formula & symmetry & method & largest atom-resolved magnetic moment [μB] & μ$_{0M}$ [T] \\
\hline
W$_3$Mo$_2$Se$_6$Cl$_6$ & P31m & r²SCAN+rVV10 & 2.02 & 0.19 \\